First-principles data

According to r2SCAN, Na2ScInSe4 (P2/m, No. 10) has a ΔEf of -1.4 eV per atom.
At the r2SCAN level, Ni2RhCu (P4/mmm) shows a first-neighbor distance r(Ni–Cu) of 2.49 Å and a first-neighbor distance r(Ni–Rh) of 2.56 Å.
According to r2SCAN, Ba2In2Sn5 (P4/mmm) has a Ba 5d contribution to N(EF) in states per eV per Ba atom of 0.37, an In 5s contribution to N(EF) in states per eV per In atom of 0.11, an In 5p contribution to N(EF) in states per eV per In atom of 0.29, a Sn 5s contribution to N(EF) in states per eV per Sn atom of 0.078 and a Sn 5p contribution to N(EF) in states per eV per Sn atom of 0.48.
At the r2SCAN + SOC level, Na2OsCdH6 (P-3m1, No. 164) shows a r2SCAN gap with SOC of 2.29 eV.
According to r2SCAN, Na4LiIO6 (C2/m, No. 12) has a n(I 5p) per atom summed over filled states of 1.5, an occupied I 5p band centre relative to the VBM of -5.60 eV, a n(O 2p) per atom summed over filled states of 5.1 and an occupied O 2p band centre relative to the VBM of -1.88 eV.
At the r2SCAN level, V2Fe3Al (Cmmm, No. 65) shows an average atomic basin volume of vanadium from Bader analysis of 9.9 Å^3, an average atomic basin volume of iron from Bader analysis of 15.0 Å^3 and an average atomic basin volume of aluminum from Bader analysis of 6.8 Å^3.
According to r2SCAN, Ti5Ge2Si2 (Cmce, No. 64) has a n(Ti 3d) per atom summed over filled states of 3.0, an EF-referenced center of mass of the occupied Ti 3d partial DOS of -1.74 eV, a n(Ge 4s) per atom summed over filled states of 1.4, an EF-referenced center of mass of the occupied Ge 4s partial DOS of -8.82 eV, a n(Ge 4p) per atom summed over filled states of 3.1 and an EF-referenced center of mass of the occupied Ge 4p partial DOS of -2.73 eV.
According to r2SCAN, CrMn2CoN (P4/mmm) has an interband ε2 at 3 eV of 13 and an interband ε2 at 5 eV of 7.1.
According to r2SCAN, Sc8GeAs5 (I-4, No. 82) has a cell volume per atom of 20 A^3/atom.
At the r2SCAN level, Pd7Ge2Bi (I4/mmm, No. 139) shows a 400–700 nm absorption cross section per volume of a sphere in water in the small-particle limit of 18 μm²/μm³ and a 700–1350 nm absorption cross section per volume of a sphere in water in the small-particle limit of 5.0 μm²/μm³.
At the r2SCAN+rVV10 level, RbNa2GaP2 (Ibam, No. 72) shows a cell volume per atom of 26 A^3/atom.
According to r2SCAN, YRu2Ge2B (P4/mmm, No. 123) has a first-neighbor distance r(Ru–B) of 2.07 Å, a NN Ge–Ge separation of 2.41 Å and a first-neighbor distance r(Y–B) of 2.72 Å.
At the r2SCAN level, magnesium sulphite (MgSO3) (Pnma, No. 62) shows a cell volume per atom of 13 A^3/atom.
At the r2SCAN level, Mg4AuBi (Pmc2_1, No. 26) shows a cell volume per atom of 22 A^3/atom.
According to r2SCAN+U, Cu3ZnCr4O12 (Im-3) has an average atomic basin volume of copper from Bader analysis of 8.7 Å^3, an average atomic basin volume of zinc from Bader analysis of 9.9 Å^3, an average atomic basin volume of chromium from Bader analysis of 6.9 Å^3 and an average atomic basin volume of oxygen from Bader analysis of 10.2 Å^3.
According to r2SCAN, Mg2In (P-62m, No. 189) has a lightness (L*) of 92, a colour parameter a* of 0.00, a b* coordinate in CIELAB colour space of -1 and a C* value in CIELAB color space of 1.
According to r2SCAN+rVV10, C6H9FO4 (P2_12_12_1, No. 19) has a hull distance of 226 meV/atom, an E_coh per atom of 4.57 eV per atom and a density ρ of 1.61 g cm⁻³.
According to r2SCAN+U, MgNiP2O7 (P-1, No. 2) has an electron effective mass for density of states calculations of 22 m_e, a CB effective density of states at 300 K of 2.7e+21 cm^-3, an energy difference from the first conduction band to the next with the same spin of 0.00 eV, a hole effective mass mh* of 19 m_e, a density of states effective mass of holes of 14 m_e and an effective density of states in the valence band at 300 K of 1.3e+21 cm^-3.
At the r2SCAN level, Mn2Ni3Ir3 (Pmmm) shows a first-neighbor distance r(Mn–Ir) of 2.57 Å, a first-neighbor distance r(Mn–Ni) of 2.57 Å, a first-neighbor distance r(Ni–Ir) of 2.57 Å and a NN Ni–Ni separation of 2.57 Å.
According to HSE06, C19H13ClO2 (P2_1, No. 4) has a computed Eg^dir of 3.48 eV and a computed electronic band gap Eg with SOC included of 3.43 eV.
According to r2SCAN, PdPtIn2 (P4/mmm, No. 123) has a 400–700 nm absorption cross section per volume of a sphere in water in the small-particle limit of 26 μm²/μm³ and a 700–1350 nm absorption cross section per volume of a sphere in water in the small-particle limit of 5.5 μm²/μm³.
At the r2SCAN level, Sr2Pd4CuSi3 (P-4m2, No. 115) shows a hyperbolic bandwidth of 0.00 eV and an average interband dielectric loss factor ε″ over the 800–2500 nm band of 33.
According to r2SCAN shifted to the HSE06 gap, IrPTe (Pca2_1, No. 29) has a refractive index along the a axis at 589 nm of 4.55, an index of refraction along b at a wavelength of 589 nm of 5.02 and an index of refraction along c at a wavelength of 589 nm of 4.45.
According to r2SCAN+rVV10, NiPt3Se8 (R-3m, No. 166) has an elastic stiffness constant C11 of 146 GPa, an elastic stiffness constant C12 of 52.2 GPa, an elastic stiffness constant C13 of 16.7 GPa, an elastic stiffness constant C33 of 32.4 GPa, an elastic stiffness constant C44 of 6.9 GPa and an elastic stiffness constant C14 of 0.5 GPa.